Computed values

Task: estimate the r2SCAN meta-GGA result for Yb2PdGe6 (space group Cmce).
Answer: unscreened plasma frequency 2.19 eV, RMS Fermi velocity 2.56 ×10⁵ m/s, ρ0 × λ 29.1 ×10⁻¹⁶ Ω m², ωp,min 1.80 eV, maximum plasma frequency 2.62 eV and resistivity–mean free path product along the best axis 21.3 ×10⁻¹⁶ Ω m²

Task: estimate the HSE06 hybrid DFT result for CuFeTeO6 (space group P42nm).
Answer: calculated smallest direct gap 1.70 eV and calculated band gap in the presence of spin-orbit coupling 1.63 eV

Q: What does r2SCAN+rVV10 shifted to the HSE06 gap give for Tl2NpPuS4 (space group P2/m)?
A: The n(0) is 2.68, the high-frequency dielectric constant is 7.17, the index of refraction n for 589 nm light is 3.35, the zero-frequency electronic birefringence Δn(0) is 0.243, the optical birefringence at 589 nm is 1.037 and the direct absorption onset at α = 1 μm⁻¹ is 2.05 eV.

Task: estimate the r2SCAN meta-GGA result for Zr2RuRh (space group P4/mmm).
Answer: ε″ (interband, 3 eV) 15 and ε″ (interband, 5 eV) 13

Q: What does r2SCAN+rVV10 give for BaSr2GeO (space group P4/mmm)?
A: The real part of the dielectric function at 633 nm is 7.7 and the ε″(633 nm) is 9.7.

Task: estimate the r2SCAN meta-GGA result for SrNb5Se8 (space group C2/m).
Answer: elastic shear modulus 45.6 GPa, elastic modulus 116 GPa, Poisson's ratio σ 0.27, mass per unit volume 6.68 g/cm3, modulus of hydrostatic compression 84.0 GPa and universal anisotropy factor AU 0.43

Task: estimate the HSE06 hybrid DFT result for C18H22NiO14 (space group P-1).
Answer: calculated band gap Eg 3.9 eV

Task: estimate the r2SCAN+U+rVV10 result for AgMn5I12 (space group C2/m).
Answer: Fermi-level DOS projected onto Ag 4d orbitals (per eV per Ag atom) 0.74, Fermi-level DOS projected onto Mn 3d orbitals (per eV per Mn atom) 0.037 and Fermi-level DOS projected onto I 5p orbitals (per eV per I atom) 0.38

Q: What does r2SCAN meta-GGA give for La6Ir3P (space group P21/m)?
A: The minimum lanthanum–iridium bond distance d_min is 2.78 Å and the minimum lanthanum–phosphorus bond distance d_min is 3.08 Å.

Q: What does r2SCAN meta-GGA give for Ta4Rh5Ir4 (space group I4/m)?
A: The density of states at the Fermi level with spin-orbit coupling is 0.63 per eV per atom and the SOC-corrected cohesive energy is 6.90 eV per atom.

Q: What does r2SCAN meta-GGA give for CmMoO4Cl (space group Pc)?
A: The average QTAIM charge on Cm is 2.23 e, the Bader partial charge averaged over Mo sites is 2.80 e, the Bader partial charge averaged over O sites is -1.07 e and the Bader partial charge averaged over Cl sites is -0.73 e.

Task: estimate the r2SCAN+rVV10 result for Cu2CdGeTe2Se2 (space group C2).
Answer: occupation n_3d per Cu atom 9.8, Cu 3d-band center vs. VBM (occupied states) -2.25 eV, occupation n_4d per Cd atom 10, Cd 4d-band center vs. VBM (occupied states) -9.11 eV, occupation n_4s per Ge atom 1.4 and Ge 4s-band center vs. VBM (occupied states) -9.85 eV